Compound & Symmetry & Case & Theory & Remark & Vertical emission energy for radiative capture of a hole by the defect in charge state -4 [eV] & Vertical optical transition energy for hole ionization at q = -3 [eV] \\
\hline
monoclinic HfO2 & P21/c & vacancy of Hf, net spin 1 μB at charge -3 and 0 μB at charge -4 & hybrid DFT (HSE06) & one charge is never the lowest (negative U); the host also self-traps holes; such energies were too low in their lab check & 0.65 & 3.57 \\